Calculated properties

We ran r2SCAN meta-GGA on LiY2TlO [P4/mmm, #123] and found that its V/N is 19 Å^3/atom.